Computed values

Compound, Space group, System, Functional, Remark, Result
θ-Al2O3, C2/m, "F on O's site next to Ga on Al's site, charge 0, spin 1/2, on the Al site with 4 O at a mean 1.77 Å and the O site with 3 Al at a mean 1.83 Å, about Cs symmetry, nucleus: F with 2 Al at 1.85 Å, part of the defect, 2.21 Å from the atom with the most spin", DD-PBE0 on HSE06 geometries, this charge is never the stable one, isotropic ¹⁹F hyperfine coupling a 1520 MHz; axial ¹⁹F hyperfine coupling b (A∥ = a + 2b) 113 MHz; net spin on the atom (in its Voronoi cell) 0.123 electrons
"hydroxylated α-cristobalite SiO2(101) (single silanols, 4.9 OH/nm²)", -, "N atom (in C8H20HfN2; bonded to 2 C and Hf; one of 2 alike) of the adsorbed product of the step O-Hf(NEt2)3* + H → O-Hf(NEt2)2* + HNEt2 (earlier: Hf(NEt2)4 binds at O-H and loses NEt2 as HNEt2), coverage 0.61 per nm²", PBEsol ΔSCF on r²SCAN+rVV10 geometries, "its lab check passed, but had no case like this; the product may have lower forms", "core-level N 1s binding energy (from the vacuum level of the adsorbate-free surface, calibrated to one measured line) 402.79 eV"
hydroxylated m-ZrO2(001) (7.5 bridging OH nm⁻²), -, "reaction O-H* + Ti(NMe2)4 → O-Ti(NMe2)3* + HNMe2 (first ligand exchange), 1.07 nm² cell", rev-vdW-DF2//r²SCAN+rVV10, "r2SCAN+rVV10 missed its lab check on barriers; no saddle was found; the barrier from the intact adsorbed state is unknown; the path ends above the lowest product, and the step's own rise may be far lower", "overall barrier (largest rise from any state to a later one, desorption included) 0.35 eV"
bond cleavage in CHNC* yielding CH* and CN* on the Sc/Si-terminated (010) facet of ScSi (axes chosen so that c < a < b), -, -, harmonic transition-state theory on r²SCAN+rVV10//rev-vdW-DF2, the same calculation in rev-vdW-DF2 missed its lab check on barriers, "log10 of the forward rate constant in s⁻¹ (200 °C) 4.2; log10 of the forward rate constant in s⁻¹ (300 °C) 5.8; log10 of the forward rate constant in s⁻¹ (400 °C) 6.9; log10 of the backward rate constant in s⁻¹ (300 °C, per site at unit coverages) -6.3"
cobalt aluminide, Pm-3m, "interstitial phosphorus atom (P_{i}), most stable site, P next to 4 Co and 4 Al, P taken from PH3 with release of H2", DFT (r2SCAN), "not checked against measurements; run without spin, though r2SCAN would give the crystal moments; the small cell strains the interstitial, raising its energy", solution energy (without zero-point energy) 6.34 eV; solution energy (with zero-point energy) 6.19 eV
SWSe/SeWS bilayer of Janus WSSe in the AbA BcB configuration, -, "under a vertical pressure of 4 GPa, sites lettered from the bottom, anions in capitals", HSE06 on r²SCAN+rVV10 geometries, not checked against measurements, calculated band gap 1.78 eV
YAG (YAG), Ia-3d, "substitutional silver impurity at the aluminum site (Ag_{Al}), on the 16a site with 6 O neighbours at a mean 1.92 Å, in the growth that favours it most, with chemical potentials relative to the elements of 0 eV for Ag and -6.85 eV for Al", r²SCAN with HSE06 band edges, not checked against measurements, formation energy with Fermi level at valence band top (charge +2) 0.01 eV; formation energy with Fermi level at valence band top (charge +1) 1.07 eV; formation energy with Fermi level at valence band top (charge 0) 2.71 eV; formation energy with Fermi level at valence band top (charge -1) 5.63 eV; formation energy with Fermi level at valence band top (charge -2) 9.42 eV; formation energy with Fermi level in mid gap 2.51 eV
silicon, Fd-3m, "interstitial gold atom at a 90° Shockley partial dislocation, Burgers vector 1/6⟨112⟩, line along ⟨110⟩, glide plane (111), core structure: glide set, with the single-period reconstruction, one defect per 15.4 Å of line", HSE06 on r²SCAN geometries, "the same calculation in r2SCAN missed its lab check; the clean core has a lower form, which was corrected for", "binding energy to the dislocation (positive if they attract, charge +1) 1.50 eV; binding energy to the dislocation (positive if they attract, charge -1) 2.10 eV"
non-crystalline Ga-Zn oxide of metal composition Ga:Zn = 2:1, -, "Ga atom (bonded to 5 O at 1.89 to 2.03 Å), defect-free, quenched sample 3", DFT (r2SCAN), such values missed their lab check; a learned potential made the glass, quadrupole coupling C_Q of ⁷¹Ga -17.4 MHz; field-gradient asymmetry η 0.54
gas-phase protolysis Ru(CH3)Cp(CO)2 + HBr → RuCpBr(CO)2 + CH4, -, -, PW6B95-D3(BJ)//ωB97X-D3(BJ), the same calculation in ωB97M-V missed its lab check on activation energies, "transition-state enthalpy at 298 K (relative to the separated reactants, singlet path, step 2 of 2) 37.8 kJ/mol"
3C-SiC, F-43m, "Co on Si's site, net spin 3 μB at charge 0 and 4 μB at charge -1, in a metastable form at charge 0", DD-r²SCAN, "the spin is unsure; from an extrapolated curve; such barriers missed their lab check, and real ones can be far lower", classical capture barrier from the configuration-coordinate curves (hole capture at charge -1) 0.78 eV
dimolybdenum carbide, Pbcn, "manganese diffusing interstitially, axes a < c < b", RPBE on r²SCAN geometries, not checked against measurements; a lower path may be missing, migration barrier (along [001]) 0.92 eV; migration barrier (in all three dimensions) 0.92 eV; solution energy at the highest saddle (against bulk Mn) 4.74 eV
Ge vacancy near the SiO2/strained Si0.5Ge0.5(001) interface (in-plane lattice parameter of Si), -, "2.0 Å into the Si0.5Ge0.5 from interface 2, at a site bonded to 1 Ge + 3 Si, Fermi level at the VBM of Si0.5Ge0.5, against Ge", hybrid DFT (HSE06), one site in one model; the defect moves or rebonds away from this site; includes a wider rearrangement of the stack; not converged with the cell's size; not checked against measurements, formation energy (charge 0) 2.18 eV; formation energy (charge -1) 3.22 eV
rutile SnO2, P42/mnm, "Zn on Sn's site next to a vacancy of O, charge +1, spin 1/2, about Cs symmetry, nucleus: Zn with 4 O at 1.93 to 2.07 Å, part of the defect, 2.3 Å from the atom with the most spin", PBEsol on HSE06 geometries, the isotropic part lacks core polarization, isotropic ⁶⁷Zn hyperfine coupling a -6.74 MHz; axial ⁶⁷Zn hyperfine coupling b (A∥ = a + 2b) 0.14 MHz
clean (110) surface of In0.5Ga0.5As, -, "etch step (*As)2(*AsBr)GaBr → the surface without it + GaBr(g) (GaBr leaving; once the site has reacted with 1 Br2), 1.46 nm² cell", rev-vdW-DF2//r²SCAN+rVV10, not checked against measurements; the alloy is an ordered stand-in, reaction energy (to the separated products) 2.20 eV
wurtzite AlN, P63mc, "Zr on Al's site, charge 0, spin 1/2, about Cs symmetry, nucleus: Al with 4 N at 1.87 to 1.92 Å, 2.95 Å from the atom with the most spin, mean of 2 alike", PBEsol on HSE06 geometries, the isotropic part lacks core polarization, isotropic ²⁷Al hyperfine coupling a 7.29 MHz; axial ²⁷Al hyperfine coupling b (A∥ = a + 2b) -0.69 MHz
non-crystalline In-Zn oxide of metal composition In:Zn = 1:2, -, "O atom (bonded to 1 In and 3 Zn; to 1 In and 2 Zn without the defect; 3.73 Å from the defect) at an O vacancy with two H 4.3 Å away (charge 0; as two H on metals; the missing O was bonded to 4 In; the metals nearest to the vacant site are In at 2.2 Å, In at 2.7 Å, In at 2.7 Å, In at 2.9 Å and Zn at 3.0 Å)", HSE06 on r²SCAN geometries, such values missed their lab check; a learned potential made the glass; includes a lasting rearrangement of the glass, quadrupole coupling C_Q of ¹⁷O 1.39 MHz
zirconium disilicide, Cmcm, "suspended 0.42 nm diameter [001]-oriented nanowire, 3 atoms per repeat, as ZrSi2", DFT (r2SCAN), "magnetic here, unlike the bulk, perhaps spuriously; another spin state competes", largest atomic magnetic moment 0.81 μB; lowest atomic magnetic moment (negative if opposed to the largest) -0.01 μB; net sum of the atomic magnetic moments (per 3-atom cell) 0.81 μB
gaseous Pt(CO)2(PMe3)⁺, -, "doublet, cation of: dicarbonyl(trimethylphosphine)platinum", ωB97X-D3(BJ), -, Hirshfeld charge on the Pt atom 0.20 e; Hirshfeld charge on each carbonyl ligand 0.12 e; Hirshfeld charge on the trimethylphosphine ligand 0.55 e; Hirshfeld spin population on the Pt atom 0.51; Hirshfeld spin population on each carbonyl ligand 0.14; Hirshfeld spin population on the trimethylphosphine ligand 0.21
HF/HCl-induced Si–O scission in Si(OSiH3)(OH)2-OH (a cluster mimicking SiO2) in aqueous medium, -, "3 further explicit waters, etchant at 1 mol/L, its parts already together, a second alternative to the lowest path found, associative path", LC-ωPBE-D3(BJ)/SMD//B3LYP-D4, this method missed its lab check, Gibbs energy barrier at 25 °C (largest rise from the reactants or any minimum reached first) 63.1 kJ/mol
amorphous HfO2 with 6.7 OH per nm², -, "surface Hf atom (bonded to 6 O, and to C of the adsorbate; 3.1 Å below the adsorbate-free surface's top heavy atom; one of 2 alike) beside intact adsorbed CH2, coverage 0.84 per nm²", r²SCAN ΔSCF on r²SCAN+rVV10 geometries, "its lab check passed, but had no case like this; one small patch, and a learned potential made the glass; its calibration, in a metal, may not carry over; at best metastable, as a reacted form is lower; a bond of the surface opens; less sure for a transition metal in a compound", "core-level Hf 4f7/2 binding energy (from the vacuum level of the adsorbate-free surface, calibrated to one measured line) 20.71 eV"
indium gallium zinc oxide, R3m, "substitutional yttrium impurity at the zinc site (Y_{Zn}), ordered model, charge +1, no free-carrier scattering, 1e20 defects/cm³", r²SCAN + T-matrix and Boltzmann transport, "this method missed its lab check on dopants that give free carriers; the defect's scattering is probably a little low; the real, disordered material conducts heat much less well", mean phonon-defect scattering rate (0.5 THz) 0.061 ns⁻¹; mean phonon-defect scattering rate (1 THz) 1.1 ns⁻¹; mean phonon-defect scattering rate (1.5 THz) 10 ns⁻¹
cobalt disilicide, Fm-3m, "interstitial helium atom (He_{i}), most stable site, He next to 8 Si and 6 Co", DFT (r2SCAN), -, Bader charge of He -0.12 e; Bader volume of He 4.0 Å³
β-Si3N4(0001) surface with 6.0 NH2/nm² and 6.0 NH/nm², -, "reaction N-SiH(NMe2)2* + NH2 → N-SiH(NH2)(NMe2)* + NMe2 (ligand's substitution by a radical; following N-H* + SiH(NMe2)3 → N-SiH(NMe2)2* + HNMe2; the grafted Si is bonded to one NH of the surface), 1.50 nm² cell", transition-state theory on HSE06-D3(BJ)//r²SCAN+rVV10 with a ωB97M-V cluster correction, not checked against measurements; a barrierless path may exist; an electron probably moves on adsorption; the surface has already gained unpaired spins, "log10 of the rate constant of crossing the barrier in s⁻¹ (from the adsorbed state, 100 °C) 8.0; log10 of the rate constant of crossing the barrier in s⁻¹ (from the adsorbed state, 200 °C) 9.1"
gaseous W(CO)5(PMe3), -, name: pentacarbonyl(trimethylphosphine)tungsten, ωB97M-V//ωB97X-D3(BJ), not checked against measurements, vertical ionization energy 7.38 eV
the gas-phase ion-pair formation e⁻ + CoFCl(tmeda) → CoF(tmeda)⁺ + Cl⁻ + e⁻, -, tmeda: tetramethylethylenediamine, ωB97M-V//ωB97X-D3(BJ), not checked against measurements, thermochemical threshold energy at 0 K 6.26 eV
bare Mo(110), -, "C atom (in C14H20HfO; bonded to H and 2 C, and to 2 Mo of the surface; one of 3 alike) of reacted Hf(MeCp)2Me(OMe) (rearranged), coverage 0.65 per nm²", r²SCAN ΔSCF on r²SCAN+rVV10 geometries, "its lab check passed, but had no case like this; other products may be lower", "core-level C 1s binding energy (from the Fermi level, calibrated to one measured line) 284.10 eV"
bare GaAs(001)-c(4×4) (β structure), -, "reaction CCl4(g) → CCl3* + Cl* (dissociative adsorption) at the two atoms of one dimer (bare As and bare As), the dimer is the middle one of its block, 1.28 nm² cell", r²SCAN+rVV10, its electronic state is in doubt; the saddle may be that of another motion, zero-point correction to the activation barrier (from the adsorbed state) -0.02 eV; zero-point correction to the transition-state energy (relative to the separated reactants) -0.01 eV
AlIr, Pm-3m, "one He atom captured by the Ir monovacancy, He next to 8 Al and 6 Ir, including the vacancy's formation, He taken from He gas, removed Ir referred to the pure element", PBEsol on rescaled r²SCAN geometries, "not checked against measurements; the real crystal is probably full of vacancies, unlike this ideal one", solution energy (without zero-point energy) 2.08 eV; solution energy (with zero-point energy from r2SCAN) 2.18 eV
rutile TiO2 with 1 Ti replaced by Zn and 2 interstitial hydrogen in a supercell of 16 formula units, -, "lowest arrangement found, stress-free, space group P-1", r²SCAN+rVV10, not checked against measurements; the rutile cell can't hold a distortion that may lower it, effective coordination number of Zn 6; largest displacement of Zn from its ideal site 0.00 Å; largest displacement of O from its ideal site 0.28 Å; mean bond length of H 0.979 Å; shortest bond of H 0.979 Å; effective coordination number of H 1
"short-circuited metal-insulator-metal stack (metal: Mo(110), insulator: wurtzite Al0.67Sc0.33N(0001))", -, "8 cation planes thick, ordered alloy with zigzag chains of the rarer cation, bcc Mo strained to fit the film, abrupt single-domain model, with Ta in place of the metal of the electrode's first plane at its top interface, polarized toward the top interface", r²SCAN+rVV10, not checked against measurements, out-of-plane polarization in the film's middle as a share of the bulk's 103 %
zirconium silicate, I41/amd, "lanthanum–nitrogen complex (La_{Zr}–N_{O}), charge +1, spin 1/2, about C1 symmetry, nucleus: Zr with 7 O at 2.04 to 2.50 Å and 1 N at 2.26 Å, 2.26 Å from the atom with the most spin", r²SCAN on HSE06 geometries, "a lower, rearranged state exists", quadrupole coupling eQVzz/h of ⁹¹Zr 26.2 MHz; net spin on the atom (in its Voronoi cell) 0.003 electrons